First-principles data

transition-state theory on rev-vdW-DF2//r²SCAN+rVV10 (no better than guessing on published processes) gives the initial uptake of PCl3 with no inhibitor on bare Si(100), with buckled dimers (p(2×2)) versus amorphous Al2O3 with 7.2 OH per nm² (precursor at 10 Pa) (remark: this method missed its lab check on sticking probabilities; first steps on ideal surfaces, not a film's selectivity; one patch of a glass that a learned potential made; the limits are for a further step that takes 1 s or no time; the slab has a lower form; this approach missed its lab check on selectivity; uptake on Al2O3 may be too low; uptake on bare Si may be too high) a lower bound for the base-10 logarithm of the ratio of uptake rates on clean, unterminated Si versus Al₂O₃ at 400 °C of 0.0, a lower bound for the base-10 logarithm of the ratio of uptake rates on clean, unterminated Si versus Al₂O₃ at 500 °C of 0.0, a lower bound for the base-10 logarithm of the ratio of uptake rates on clean, unterminated Si versus Al₂O₃ at 600 °C of -0.3, an upper-bound log10 relative uptake rate on clean, unpassivated Si with respect to Al₂O₃ at 400 °C of 6.7, an upper-bound log10 relative uptake rate on clean, unpassivated Si with respect to Al₂O₃ at 500 °C of 6.5 and an upper-bound log10 relative uptake rate on clean, unpassivated Si with respect to Al₂O₃ at 600 °C of 6.0.